DFT results

Compound & Symmetry & System & Method & Remark & Result \\
\hline
AlMe3 adsorbed on GaN(10-10), with one NH2 on each top Ga and one H on each top N & - & undissociated, 1.01 molecules/nm² & HSE06-D3//r2SCAN+rVV10 & not checked against measurements & adsorption energy (against half a free Al2Me6 molecule) -1.10 eV \\
the gas-phase dissociative electron attachment e⁻ + MoF3(NH2) → MoF2(NH2)⁻ + F & - & - & ωB97M-V//ωB97X-D3(BJ) & not checked against measurements; a ground state's spin is unsure & thermochemical threshold energy at 0 K 3.81 eV \\
bare Ru(0001) surface & - & reaction Ru(tmm)(CO)3 → C7H5O3Ru* + H* (by C-H scission; Ru(tmm)(CO)3 = tricarbonyl(trimethylenemethane)ruthenium) at a full inhibitor layer of trimethoxy(propyl)silane (bound by Si(nPr)(OMe)3 → SiC6H15O3* + ½ H2; 1.9 per nm²), lateral cell area: 1.57 nm² & r2SCAN+rVV10 & an unconfirmed saddle; the inhibitors move aside, over an unknown barrier & Bader charge of the reacting Ru atom at the transition state 0.11 e; Bader charge of the reacting C atom at the transition state -0.30 e; Bader charge of the reacting H atom at the transition state -0.07 e \\
amorphous phase of InGaZnO$_{4}$ (270 K/ps quench) & - & O atom (bonded to 1 In, 1 Ga and 1 Zn at 1.87 to 2.14 Å), defect-free, melt-quenched sample 8 & DFT-r2SCAN & such values missed their lab check; a learned potential made the glass & quadrupole coupling C_Q of ¹⁷O 5.24 MHz; field-gradient asymmetry η 0.88 \\
diamond cubic Si & Fd-3m & Ga on Si's site next to interstitial C, charge 0, spin 1/2, about C2v symmetry, nucleus: C with 2 Si at 1.82 Å and 1 Ga at 1.92 Å, part of the defect and with the most spin & DFT-HSE06 & - & principal ¹³C hyperfine value (smallest in size) 10.1 MHz; principal ¹³C hyperfine value (middle in size) 11.9 MHz; principal ¹³C hyperfine value (largest in size) 171 MHz; core-polarization part of the isotropic ¹³C hyperfine coupling -63.8 MHz \\
N on O's site in amorphous In-Zn oxide (In:Zn = 5:1) & - & at an O site originally bonded to In at 2.06 Å, In at 2.13 Å, In at 2.24 Å, Fermi level at the conduction band minimum, against ½N2 and ½O2 & HSE06 (relaxed in HSE06) & a learned potential made the glass; not checked against measurements, and a related check on crystals missed; one site in one model; includes a lasting rearrangement of the glass & formation energy (charge +1) 4.21 eV \\
Ni$_{2}$NbAl & Fm$\bar{3}$m & cell and coordinates from the r²SCAN meta-GGA & r2SCAN + Boltzmann transport with a constant mean free path & not checked against measurements; the lattice has imaginary phonons at 295 K in one or more functionals & transverse orbital magnetoresistance Δρ/ρ (averaged over three axes, with field times mean free path at 100 T nm) 0.63 %; transverse orbital magnetoresistance Δρ/ρ (averaged over three axes, with field times mean free path at 1000 T nm) 36 %; longitudinal orbital magnetoresistance Δρ/ρ (averaged over three axes, with field times mean free path at 100 T nm) 0.27 %; longitudinal orbital magnetoresistance Δρ/ρ (averaged over three axes, with field times mean free path at 1000 T nm) 5.4 % \\
sapphire (aluminium oxide) & - & As at the O position (AsO), charge +1, atom: As with 1 O at 1.98 Å and 3 Al at 2.21 to 2.27 Å, part of the defect & DFT-r2SCAN & - & Bader charge of As (ground state) -0.88 e \\
H$_{2}$O adsorbed at the fluorinated ($\bar{1}$11) face of monoclinic ZrO$_{2}$, 18.0 F per square nanometre & - & undissociated, 0.75 molecules/nm² & RPA@PBEsol//r2SCAN+rVV10 & not checked against measurements; the surface is metastable, as it has a lower form; a bond of the surface opens & adsorption energy (negative if bound) -1.02 eV \\
monoclinic (P21/c) Hf0.5Zr0.5O2 with Y on 6.25% of the cation sites and F on 3.12% of the anion sites & - & stress-free, one quasi-random Hf15Zr15Y2O62F2 cell & DFT-HSE06 & not checked against measurements & mean optical permittivity 4.29 \\
bixbyite yttrium(III) oxide & - & Ru interstitial defect ($\mathrm{Ru_{i}}$), each chemical potential set to the energy per atom of the pure element & rev-vdW-DF2 with HSE06 band edges & a lower state may be missing; not checked against measurements & formation energy with Fermi level in mid gap 3.53 eV; most stable charge with Fermi level in mid gap 2 e \\
isolated system of one neutral technetium atom and one neutral indium atom & - & lowest-lying state found, central collision (b = 0), energy in the centre-of-mass frame & scalar-relativistic MP2 & not checked against measurements & distance of closest approach (at 1 eV) 2.110 Å; distance of closest approach (at 3 eV) 1.956 Å; distance of closest approach (at 10 eV) 1.740 Å; distance of closest approach (at 30 eV) 1.484 Å; distance of closest approach (at 100 eV) 1.196 Å; distance of closest approach (at 300 eV) 0.939 Å \\
aluminium & Fm$\bar{3}$m & (111)[11$\bar{2}$] shear superimposed on a constant hydrostatic tensile stress of 2 GPa, other stress components relaxed, stress and strain relative to the hydrostatic state & RPBE & - & true shear stress (at 1.4% shear strain) 0.32 GPa; true shear stress (at 3.5% shear strain) 0.77 GPa; true shear stress (at 7% shear strain) 1.50 GPa; true shear stress (at 10.5% shear strain) 2.02 GPa; true shear stress (at 14% shear strain) 2.39 GPa \\
polar o-phase (Pca21) Hf$_{0.5}$Zr$_{0.5}$O$_{2}$ (001) film with 6 layers of metal ions and vacuum on both sides & - & polarization along c, Hf and Zr on alternating planes, (1×2) surface cell of 53 Å² with 1 OH⁻ bound to the positive side and 1 H⁺ to the negative side & r2SCAN+rVV10 & not checked against measurements; sensitive to the arrangement of H; the k-mesh can miss a band edge & electron affinity (from the bulk band edge, polarization's positive face) 3.48 eV; electron affinity (from the bulk band edge, polarization's negative face) 2.45 eV \\
nickel monoaluminide & Pm$\bar{3}$m & mode I cleavage on (111), split across an interplanar gap of 0.83 Å, exposing nickel on one face and aluminum on the opposite face & DFT-r2SCAN & - & rigid separation energy (at a rigid opening of 1.4 Å) 3.256 J/m²; rigid separation energy (at a rigid opening of 1.9 Å) 3.973 J/m²; rigid separation energy (at a rigid opening of 2.6 Å) 4.485 J/m²; rigid separation energy (at a rigid opening of 3.6 Å) 4.748 J/m²; rigid separation energy (rigidly separated, far apart) 4.839 J/m² \\
zinc-blende GeSi & F-43m & Pb on Ge's site, ordered model, neutral, 1e20 defects/cm³, 300 K, relaxation-time approximation & HSE06 (partly with r2SCAN force constants) + T-matrix and Boltzmann transport & the same calculation in r2SCAN missed its lab check; the real, disordered material conducts heat much less well & phonon frequency (below which 50% of the heat is carried) 1.9 THz; phonon mean free path (below which 50% of the heat is carried) 140 nm \\
amorphous SiO$_{2}$ surface with an OH density of 4.1 nm⁻² & - & (cyclopentadienyl)tris(dimethylamido)zirconium adsorbed, cell footprint 1.45 nm², gas pressure set to 10 Pa & transition-state theory on rev-vdW-DF2//r2SCAN+rVV10 & not checked against measurements; one patch of a glass that a learned potential made; the slab has a lower form & log10 of the equilibrium fractional coverage by the intact molecule, ignoring reactions (250 °C) -6.3 \\
bare Mo(110) surface & - & reaction Si(OH)(OtBu)3 → Si(OH)(OtBu)2* + OtBu* (Si(OH)(OtBu)3 = tris(tert-butoxy)(hydroxy)silane), cell footprint 1.12 nm², gas pressure set to 10 Pa & transition-state theory on r2SCAN+rVV10 & this method missed its lab check on sticking probabilities; crowded by its periodic images; with estimated vibrations & log10 of the reverse rate constant in s⁻¹ (250 °C) -2.4; log10 of the reaction probability per collision (250 °C) 0.0 \\
Al-rich antiphase boundary on (1 1 1) with displacement vector 1/2[1 0 0] in fluorite AuAl2 & - & - & RPBE & not checked against measurements & antiphase boundary energy (at the chemical potential of elemental Al) 0.718 J/m² \\
dissociation of adsorbed CH$_{3}$NH$_{2}$ into adsorbed CH$_{2}$NH$_{2}$ and an adsorbed H atom on Ni-terminated δ-Ni$_{2}$Si(100) (axes b < a < c) & - & - & RPBE//rev-vdW-DF2 & not checked against measurements & reaction energy (each species adsorbed separately) 0.76 eV \\
R3m InGaZnO$_{4}$ with Al substituted for 6.25% of the Ga atoms (7.7×10²⁰ cm⁻³) & - & host crystal with unmixed Ga and Zn layers at its undoped r2SCAN lattice constants, regularly spaced neutral dopants, without spin-orbit effects & TASK on r2SCAN geometries & not checked against measurements & band velocity relative to the undoped band's (corrected for the array's band folding, conduction band, at the level that one electron per dopant would reach) 0.99; spectral weight kept by the unfolded band (conduction band, at the level that one electron per dopant would reach) 100 %; share of the band on Al (conduction band, at the level that one electron per dopant would reach) 0.3 %; share of the band on the replaced atom before doping (conduction band, at the level that one electron per dopant would reach) 1.1 % \\
the reaction HI* → H* + I* on Al-terminated Al3Ti(110) & - & - & rev-vdW-DF2 & the saddle has no imaginary mode on a rigid slab & I-H distance in the transition state (breaking bond) 1.74 Å; net Bader charge on the adsorbate in the transition state -0.22 e; zero-point correction to the forward barrier -0.04 eV \\
slab model of the monoclinic HfO$_{2}$ (001) surface (P21/c, free-standing, 6 cation layers) & - & after adsorption of 3 H$_{2}$O per 26 Å² on each of the two surfaces & LDA on r2SCAN+rVV10 geometries & not checked against measurements; some molecules are loosely bound and turn easily; sensitive to the arrangement of H & magnitude of the difference between its faces' vacuum levels 0.00 eV \\
O$_{2}$ on Rh(111) with 11.9 preadsorbed O atoms per nm² & - & simulation cell of 1.01 nm² in the surface plane & r2SCAN+rVV10//rev-vdW-DF2 & the same calculation in rev-vdW-DF2 missed its lab check on clean surfaces; the slab's lower magnetic state isn't used & adsorption energy (negative if bound) -0.44 eV \\